Relaxed structures from a DFT study of Sc(cyclo[CCHCHCHCH])(Me-amd)Cp adsorbed on Sc/Si-terminated ScSi(010) (axes c < a < b)

They can include metastable forms and reference structures, such as a clean host or a free molecule. Learned potentials proposed many of the starting structures, and made any amorphous part.

A slab (C14H18N2Sc45Si44), relaxed in rev-vdW-DF2 with the first 44 atoms held:
123
Lattice="13.552 0 0 -4.034 11.804 0 0 0 25" pbc="T T F"
Sc 0.741 0.536 6
Sc 8.998 1.61 6
Sc 3.703 2.683 6
Sc 11.96 3.756 6
Sc 6.666 4.829 6
Sc 1.371 5.902 6
Sc 9.628 6.975 6
Sc 4.334 8.048 6
Sc -0.961 9.121 6
Sc 7.296 10.194 6
Sc 2.001 11.267 6
Si 3.388 0 6.562
Si 11.645 1.073 6.562
Si 6.35 2.146 6.562
Si 1.056 3.219 6.562
Si 9.313 4.292 6.562
Si 4.018 5.365 6.562
Si -1.276 6.439 6.562
Si 6.981 7.512 6.562
Si 1.686 8.585 6.562
Si 9.943 9.658 6.562
Si 4.649 10.731 6.562
Si 10.164 0 8.182
Si 4.869 1.073 8.182
Si -0.425 2.146 8.182
Si 7.832 3.219 8.182
Si 2.537 4.292 8.182
Si 10.794 5.365 8.182
Si 5.5 6.439 8.182
Si 0.205 7.512 8.182
Si 8.462 8.585 8.182
Si 3.167 9.658 8.182
Si -2.127 10.731 8.182
Sc 7.517 0.536 8.744
Sc 2.222 1.61 8.744
Sc 10.479 2.683 8.744
Sc 5.184 3.756 8.744
Sc -0.11 4.829 8.744
Sc 8.147 5.902 8.744
Sc 2.852 6.975 8.744
Sc -2.442 8.048 8.744
Sc 5.815 9.121 8.744
Sc 0.52 10.194 8.744
Sc 8.777 11.267 8.744
Sc 10.163 0 10.937
Sc 4.865 1.063 10.942
Sc -0.429 2.134 10.915
Sc 2.551 4.294 10.94
Sc 10.789 5.364 10.949
Sc 0.201 7.51 10.936
Sc 8.45 8.572 10.934
Sc 3.165 9.662 10.934
Sc -2.125 10.732 10.931
Sc 7.843 3.225 10.965
Sc 5.498 6.43 10.962
Si 7.521 0.547 11.508
Si 2.227 1.613 11.486
Si 10.472 2.683 11.512
Si 5.199 3.748 11.517
Si -0.104 4.829 11.464
Si 8.145 5.89 11.533
Si 2.849 6.976 11.5
Si -2.449 8.046 11.474
Si 5.809 9.112 11.505
Si 0.515 10.186 11.491
Si 8.77 11.257 11.49
Si 12.007 3.729 13.062
Si 1.347 5.904 13.146
Si 9.617 7.012 13.087
Si 4.315 8.069 13.132
Si 0.737 0.533 13.15
Si 9.003 1.635 13.171
Si 3.688 2.679 13.153
Si 6.708 4.772 13.168
Si -0.974 9.101 13.162
Si 7.286 10.182 13.163
Si 1.996 11.253 13.155
Sc 1.053 3.208 13.536
Sc 9.941 9.661 13.548
Sc 11.65 1.063 13.562
Sc 6.34 2.128 13.634
Sc -1.324 6.399 13.619
Sc 1.671 8.585 13.563
Sc 4.646 10.742 13.564
Sc -0.66 11.792 13.559
Sc 4.035 5.386 13.686
Sc 6.936 7.466 13.736
Sc 9.491 4.38 13.988
H 5.406 1.299 15.498
H 2.572 4.917 15.78
N 4.446 5.867 15.842
Sc 6.496 4.529 15.942
C 10.948 5.415 15.935
N 6.41 7.07 15.888
H 8.013 8.431 15.861
H -1.731 6.086 16.002
H 9.269 6.839 15.963
C 10.988 4.005 16.142
C 9.584 5.808 16.052
C 5.709 2.098 16.2
H 11.888 3.392 16.162
C 8.733 4.678 16.247
C 9.668 3.568 16.324
H 9.411 2.524 16.473
C 3.146 5.582 16.453
C 5.26 6.72 16.503
H 3.746 3.07 16.58
H 2.54 6.497 16.568
C 7.25 8.057 16.572
H 7.811 1.543 16.67
C 6.931 2.126 16.923
C 4.784 2.946 16.872
H 6.677 8.942 16.891
H 3.216 5.071 17.427
H 7.796 7.635 17.433
H 4.424 8.334 17.636
C 4.868 7.336 17.818
C 6.79 3.032 17.991
C 5.455 3.531 17.973
H 4.126 6.738 18.355
H 5.737 7.479 18.472
H 7.572 3.315 18.691
H 5.027 4.219 18.701

A slab (C14H18N2Sc45Si44), relaxed in rev-vdW-DF2 with the first 44 atoms held:
123
Lattice="13.552 0 0 -4.034 11.804 0 0 0 25" pbc="T T F"
Sc 0.741 0.536 6
Sc 8.998 1.61 6
Sc 3.703 2.683 6
Sc 11.96 3.756 6
Sc 6.666 4.829 6
Sc 1.371 5.902 6
Sc 9.628 6.975 6
Sc 4.334 8.048 6
Sc -0.961 9.121 6
Sc 7.296 10.194 6
Sc 2.001 11.267 6
Si 3.388 0 6.562
Si 11.645 1.073 6.562
Si 6.35 2.146 6.562
Si 1.056 3.219 6.562
Si 9.313 4.292 6.562
Si 4.018 5.365 6.562
Si -1.276 6.439 6.562
Si 6.981 7.512 6.562
Si 1.686 8.585 6.562
Si 9.943 9.658 6.562
Si 4.649 10.731 6.562
Si 10.164 0 8.182
Si 4.869 1.073 8.182
Si -0.425 2.146 8.182
Si 7.832 3.219 8.182
Si 2.537 4.292 8.182
Si 10.794 5.365 8.182
Si 5.5 6.439 8.182
Si 0.205 7.512 8.182
Si 8.462 8.585 8.182
Si 3.167 9.658 8.182
Si -2.127 10.731 8.182
Sc 7.517 0.536 8.744
Sc 2.222 1.61 8.744
Sc 10.479 2.683 8.744
Sc 5.184 3.756 8.744
Sc -0.11 4.829 8.744
Sc 8.147 5.902 8.744
Sc 2.852 6.975 8.744
Sc -2.442 8.048 8.744
Sc 5.815 9.121 8.744
Sc 0.52 10.194 8.744
Sc 8.777 11.267 8.744
Sc 10.16 -0.001 10.936
Sc 4.857 1.061 10.934
Sc -0.429 2.151 10.934
Sc 7.833 3.221 10.931
Sc 2.535 4.293 10.937
Sc 10.789 5.356 10.942
Sc 5.495 6.427 10.916
Sc 8.475 8.586 10.94
Sc 3.161 9.657 10.949
Sc 0.216 7.518 10.965
Sc -2.129 10.723 10.962
Si 7.509 0.534 11.474
Si 2.216 1.601 11.505
Si 10.474 2.675 11.491
Si 5.176 3.746 11.49
Si -0.107 4.84 11.508
Si 8.152 5.906 11.486
Si 2.844 6.976 11.513
Si -2.428 8.041 11.517
Si 5.82 9.122 11.464
Si 0.517 10.183 11.533
Si 8.774 11.269 11.5
Si 0.721 0.558 13.132
Si 4.379 8.022 13.063
Si 7.271 10.197 13.146
Si 1.99 11.305 13.087
Si 8.984 1.59 13.162
Si 3.692 2.671 13.163
Si 11.954 3.743 13.156
Si 6.662 4.826 13.15
Si 1.375 5.928 13.171
Si 9.612 6.972 13.152
Si -0.919 9.065 13.169
Sc 6.348 2.15 13.548
Sc 6.978 7.502 13.536
Sc 11.629 1.074 13.563
Sc 1.053 3.231 13.564
Sc 9.298 4.281 13.559
Sc 4.023 5.356 13.562
Sc -1.288 6.422 13.635
Sc 4.601 10.692 13.618
Sc 9.959 9.68 13.684
Sc -0.691 11.76 13.734
Sc 1.862 8.673 13.989
H 11.316 5.606 15.499
H 8.492 9.218 15.782
N -3.185 10.167 15.843
H 4.423 0.917 15.862
Sc -1.135 8.829 15.943
C 3.32 9.701 15.935
N -1.22 11.365 15.889
H 4.196 10.369 16
H 1.647 11.133 15.964
C 3.354 8.292 16.143
C 1.957 10.101 16.052
C -1.93 6.401 16.203
H 4.251 7.675 16.162
C 1.102 8.974 16.249
C 2.033 7.86 16.326
H 1.772 6.817 16.476
C 9.065 9.886 16.452
C -2.373 11.023 16.501
C 3.656 0.548 16.572
H 9.663 7.38 16.582
H 8.46 10.801 16.562
H 0.17 5.84 16.672
H 3.085 1.436 16.886
C -0.708 6.426 16.925
C 10.701 7.252 16.874
H 4.198 0.126 17.436
H 9.134 9.379 17.429
H 0.814 0.835 17.621
C -2.769 11.646 17.811
C -0.846 7.333 17.993
C -2.179 7.836 17.974
H -3.509 11.047 18.351
H -1.903 11.799 18.465
H -0.063 7.614 18.693
H -2.605 8.525 18.703

A slab (C14H18N2Sc45Si44), relaxed in rev-vdW-DF2 with the first 44 atoms held:
123
Lattice="13.552 0 0 -4.034 11.804 0 0 0 25" pbc="T T F"
Sc 0.741 0.536 6
Sc 8.998 1.61 6
Sc 3.703 2.683 6
Sc 11.96 3.756 6
Sc 6.666 4.829 6
Sc 1.371 5.902 6
Sc 9.628 6.975 6
Sc 4.334 8.048 6
Sc -0.961 9.121 6
Sc 7.296 10.194 6
Sc 2.001 11.267 6
Si 3.388 0 6.562
Si 11.645 1.073 6.562
Si 6.35 2.146 6.562
Si 1.056 3.219 6.562
Si 9.313 4.292 6.562
Si 4.018 5.365 6.562
Si -1.276 6.439 6.562
Si 6.981 7.512 6.562
Si 1.686 8.585 6.562
Si 9.943 9.658 6.562
Si 4.649 10.731 6.562
Si 10.164 0 8.182
Si 4.869 1.073 8.182
Si -0.425 2.146 8.182
Si 7.832 3.219 8.182
Si 2.537 4.292 8.182
Si 10.794 5.365 8.182
Si 5.5 6.439 8.182
Si 0.205 7.512 8.182
Si 8.462 8.585 8.182
Si 3.167 9.658 8.182
Si -2.127 10.731 8.182
Sc 7.517 0.536 8.744
Sc 2.222 1.61 8.744
Sc 10.479 2.683 8.744
Sc 5.184 3.756 8.744
Sc -0.11 4.829 8.744
Sc 8.147 5.902 8.744
Sc 2.852 6.975 8.744
Sc -2.442 8.048 8.744
Sc 5.815 9.121 8.744
Sc 0.52 10.194 8.744
Sc 8.777 11.267 8.744
Sc 4.869 1.077 10.918
Sc -0.411 2.15 10.941
Sc 7.839 3.223 10.939
Sc 10.793 5.366 10.944
Sc 5.491 6.427 10.947
Sc 8.45 8.578 10.949
Sc 3.169 9.654 10.911
Sc 6.14 11.8 10.937
Sc 2.544 4.29 10.951
Sc 0.206 7.512 10.954
Sc -2.14 10.741 10.96
Si 7.537 0.546 11.438
Si 2.237 1.598 11.523
Si 10.486 2.682 11.492
Si 5.194 3.732 11.522
Si -0.105 4.841 11.511
Si 8.144 5.892 11.503
Si 2.848 6.983 11.509
Si -2.448 8.05 11.491
Si 5.804 9.126 11.511
Si 0.497 10.193 11.477
Si 8.772 11.269 11.508
Si 2.009 11.286 12.925
Si 0.747 0.547 13.144
Si 9.005 1.6 13.132
Si 4.327 8.046 13.143
Si -0.966 9.111 13.129
Si 3.721 2.652 13.176
Si 11.966 3.767 13.176
Si 6.669 4.786 13.192
Si 1.381 5.936 13.173
Si 9.626 6.956 13.156
Si 7.262 10.204 13.178
Sc 11.652 1.085 13.567
Sc 1.063 3.234 13.565
Sc 9.317 4.28 13.575
Sc 4.021 5.357 13.573
Sc -1.266 6.469 13.633
Sc 6.967 7.489 13.558
Sc 6.366 2.031 13.659
Sc 1.692 8.713 13.679
Sc 9.946 9.652 13.659
Sc 4.537 10.749 13.669
Sc -0.573 11.747 13.848
H -0.773 5.776 15.727
H 3.065 1.702 15.829
H 8.989 8.162 15.84
Sc -0.959 9.264 15.849
C 2.387 9.815 15.781
C 1.074 10.422 15.76
C 5.415 0.027 15.916
H 2.604 8.744 15.908
N -3.274 9.806 15.864
C 3.418 10.794 15.945
C 6.812 0.25 16.025
N -1.799 11.562 15.967
H 4.705 0.823 16.117
H 4.456 10.583 16.238
H 7.306 1.192 16.283
C -0.771 6.707 16.32
C 2.493 1.087 16.542
H 1.42 7.101 16.455
C 9.169 9.055 16.464
H 8.241 9.651 16.487
C -2.852 10.924 16.496
H 1.551 1.634 16.715
C 0.416 7.326 16.808
H 10.657 6.88 16.964
C -1.863 7.197 17.081
H 13.27 0.372 17.435
H 3.059 1.043 17.489
H 9.39 8.696 17.483
C -3.551 11.434 17.729
C 0.057 8.204 17.853
C -1.357 8.133 18.018
H 9.488 10.632 18.267
H 1.177 0.126 18.418
H 0.739 8.842 18.41
H -1.942 8.683 18.755

A slab (C14H18N2Sc45Si44), relaxed in rev-vdW-DF2 with the first 44 atoms held:
123
Lattice="13.552 0 0 -4.034 11.804 0 0 0 25" pbc="T T F"
Sc 0.741 0.536 6
Sc 8.998 1.61 6
Sc 3.703 2.683 6
Sc 11.96 3.756 6
Sc 6.666 4.829 6
Sc 1.371 5.902 6
Sc 9.628 6.975 6
Sc 4.334 8.048 6
Sc -0.961 9.121 6
Sc 7.296 10.194 6
Sc 2.001 11.267 6
Si 3.388 0 6.562
Si 11.645 1.073 6.562
Si 6.35 2.146 6.562
Si 1.056 3.219 6.562
Si 9.313 4.292 6.562
Si 4.018 5.365 6.562
Si -1.276 6.439 6.562
Si 6.981 7.512 6.562
Si 1.686 8.585 6.562
Si 9.943 9.658 6.562
Si 4.649 10.731 6.562
Si 10.164 0 8.182
Si 4.869 1.073 8.182
Si -0.425 2.146 8.182
Si 7.832 3.219 8.182
Si 2.537 4.292 8.182
Si 10.794 5.365 8.182
Si 5.5 6.439 8.182
Si 0.205 7.512 8.182
Si 8.462 8.585 8.182
Si 3.167 9.658 8.182
Si -2.127 10.731 8.182
Sc 7.517 0.536 8.744
Sc 2.222 1.61 8.744
Sc 10.479 2.683 8.744
Sc 5.184 3.756 8.744
Sc -0.11 4.829 8.744
Sc 8.147 5.902 8.744
Sc 2.852 6.975 8.744
Sc -2.442 8.048 8.744
Sc 5.815 9.121 8.744
Sc 0.52 10.194 8.744
Sc 8.777 11.267 8.744
Sc 4.865 1.08 10.908
Sc 7.833 3.228 10.95
Sc 10.799 5.372 10.939
Sc 0.199 7.505 10.938
Sc 8.446 8.586 10.949
Sc 3.165 9.649 10.909
Sc -2.145 10.735 10.94
Sc -0.407 2.148 10.954
Sc 2.549 4.296 10.953
Sc 5.495 6.438 10.953
Sc 6.146 11.8 10.953
Si 0.49 10.182 11.427
Si 7.542 0.547 11.467
Si 2.239 1.601 11.522
Si 10.489 2.689 11.483
Si 5.192 3.742 11.521
Si -0.103 4.837 11.5
Si 8.142 5.894 11.513
Si 2.844 6.991 11.52
Si -2.45 8.052 11.493
Si 5.801 9.133 11.523
Si 8.776 11.267 11.524
Si 1.98 11.259 12.893
Si 9.026 1.631 13.127
Si 11.961 3.78 13.136
Si -0.967 9.129 13.136
Si 0.783 0.522 13.183
Si 3.722 2.672 13.177
Si 6.66 4.794 13.174
Si 1.369 5.94 13.191
Si 9.623 6.971 13.177
Si 4.32 8.068 13.171
Si 7.265 10.194 13.187
Sc 1.066 3.237 13.57
Sc 9.313 4.28 13.625
Sc 4.018 5.372 13.578
Sc -1.279 6.45 13.572
Sc 6.969 7.497 13.575
Sc 1.681 8.708 13.649
Sc 9.936 9.649 13.575
Sc 11.653 1.079 13.68
Sc 6.366 1.998 13.701
Sc 4.513 10.793 13.719
Sc -0.53 11.77 13.664
C 7.196 0.245 15.69
H 8.946 5.009 15.737
C 5.826 0.696 15.831
H -0.948 3.066 15.838
H 3.847 9.88 15.847
C 3.027 10.606 15.753
N 11.592 1.233 15.908
Sc 9.145 1.547 15.882
C 1.67 10.218 15.941
H 5.508 1.729 16.036
C 0.897 11.402 15.984
H 0.137 1.672 16.126
H 6.671 3.663 16.189
H 1.302 9.217 16.206
C 8.864 4.073 16.318
H -0.156 11.459 16.294
C 12.693 2.1 16.359
C 11.35 0.145 16.69
C 7.629 3.442 16.66
N 6.077 11.485 16.655
H 5.991 9.396 17.056
C 9.853 3.604 17.224
H 10.891 3.923 17.242
H 9.388 11.632 17.201
H 12.651 2.296 17.445
C 5.726 10.367 17.518
H 8.31 10.26 17.567
C 8.391 11.355 17.564
H 4.644 10.376 17.689
C 7.865 2.576 17.751
C 9.241 2.675 18.098
H 7.13 1.928 18.221
H 6.224 10.422 18.5
H 8.301 11.695 18.609
H 9.737 2.126 18.897
